Formula, Symmetry, Functional, Density [g/cm³], Energy above competing phases [meV/atom], Cohesive energy [eV/atom], States at Fermi level [per eV per atom]
Nb2TcOs, Fm-3m, DFT (r2SCAN), 12.31, 3, 7.12, 0.71